Calculated properties

- a-Al0.62Si0.38O0.793N0.598: r²SCAN+rVV10 (remark: a learned potential made the glass; this method failed its lab check; its conductivities tend to be low) κAF at 100 K 0.503 W/mK, κAF at 150 K 0.796 W/mK, κAF at 200 K 1.02 W/mK, κAF at 250 K 1.18 W/mK, κAF at 400 K 1.46 W/mK, κAF at 500 K 1.55 W/mK
- a-P28.57O71.43 (at.%): r²SCAN+rVV10 (remark: a learned potential made the glass; this method failed its lab check; its conductivities tend to be low) κAF at 100 K 0.283 W/mK, κAF at 150 K 0.383 W/mK, κAF at 200 K 0.460 W/mK, κAF at 250 K 0.518 W/mK, κAF at 400 K 0.631 W/mK, κAF at 500 K 0.675 W/mK